- Cl diffusion along the coincidence interface of Mo(110) with Si-terminated 3C-SiC(111), matched at 6:5 surface cells, rotated by 19.5°, SiC strained by 2.3% and 0.2%: r2SCAN (remark: this method missed its lab check; an idealized interface) ΔE for moving the solute from its most stable bulk Mo site to the segregation site (negative = downhill) -2.62 eV